Calculated properties

orthorhombic Nd6 P4 Te1 [Cmcm] was studied in DFT (r2SCAN), where its density equals 6.03 g/cm³, its energy above competing phases equals 10 meV/atom and its states at Fermi level equals 0.38 per eV per atom.
Within RPBE, the (103) surface of YIrGe2 [Immm] is found to have an adsorption energy of whole H2O in RPBE of -0.70 eV.
Within DFT (r2SCAN), trigonal O6 Sn1 Ti2 [P-31m] is found to have a shear modulus of 119 GPa and a Young's modulus of 303 GPa.
Within HSE06, as a correction to r²SCAN+rVV10, a (001) slab of tetragonal Cd1 Hg2 S4 Zn1 [I-42m] is found to have an ionisation energy by HSE06 of 6.07 eV and an electron affinity by HSE06 at the most stable face of 4.67 eV.
Within hybrid DFT (HSE06), triclinic Ba1 O21 V8 [P-1] is found to have a net moment of 0.00 μB/atom.
Within r²SCAN+rVV10, BaPbO3 [Imma] is found to have a bulk modulus of 123 GPa.
Within r²SCAN+rVV10, a (10-2) slab of monoclinic F5 Mg1 Sb1 [P2₁/c] is found to have a surface energy of 0.43 J/m2.
Within r²SCAN+U, a neutral vacancy on the Fe sublattice in orthorhombic As1 Ca1 Fe1 O5 [P2₁2₁2₁] is found to have a change of the net moment by a vacancy of 2 μB.
Ba2LaAg5Se6 [C2/m] was studied in r²SCAN+rVV10, where its density equals 6.52 g/cm³, its energy above competing phases equals -9 meV/atom and its cohesive energy equals 4.12 eV/atom.
Within DFT (r2SCAN), hexagonal Ca1 Ni3 Zn2 [P6/mmm] is found to have a shear modulus of 59 GPa and a Young's modulus of 151 GPa.
orthorhombic Cu2 Si1 Te3 [Imm2] (elements: metals) was studied in r²SCAN+rVV10, where its energy of the cheapest swap of two unlike atoms equals 1.17 eV.
Within DFT (r2SCAN), a (210) slab of cubic Mo24 Sc1 W7 [Fm-3m] is found to have a surface energy of 3.39 J/m2.
Within DFT (r2SCAN), monoclinic Cr1 O48 Si23 [C2] is found to have a bulk modulus of 38 GPa.
The (101) surface of Zr2V3Si4 [Pnma] was studied in DFT (r2SCAN), where its work function equals 3.83 eV.
Within r²SCAN+D4, TaSe3 [P21/m] is found to have a net moment of 0.00 μB/atom.
monoclinic YNbO₄ was studied in DD-r²SCANH with spin-orbit coupling, where its excess of the least direct gap over the band gap by DD-r2SCANH equals 0.16 eV.